Computed values

crystal; system; functional; remark; shift of the vacuum level by the adsorbate (relative to the adsorbate-free surface) [eV]
bare m-ZrO2(-111) surface; intact adsorbed TiCl4, coverage = 0.75/nm2; r²SCAN on r²SCAN+rVV10 geometries; -; 0.52
a-SiO2 capped with 2.1 trimethylsiloxy and 2.1 OH groups per nm²; reacted atomic O (turned into CH3O (with CH3 from the slab, on Si)), coverage = 0.69/nm2; r²SCAN on r²SCAN+rVV10 geometries; "one small patch, and a learned potential made the glass; the surface is metastable, as it has a lower form; other products may be lower"; 0.04
Ta2O5 (amorphous, 4.7 surface OH per nm²); adsorbed product of the step O-H* + O-Hf(NMe2)3* → (O)2Hf(NMe2)2* + HNMe2 (earlier: Hf(NMe2)4 binds at O-H and loses NMe2 as HNMe2), coverage = 0.79/nm2; r²SCAN on r²SCAN+rVV10 geometries; "one small patch, and a learned potential made the glass; the surface is metastable, as it has a lower form; the product may have lower forms"; -0.30
hydroxylated anatase TiO2(001) at a terminal OH coverage of 4.7 nm⁻²; reacted HNMe2 (turned into C2H8N (with H from the slab, with no bond to the surface)), coverage = 0.78/nm2; r²SCAN on r²SCAN+rVV10 geometries; "the real surface's full reconstruction is left out; other products may be lower"; -1.17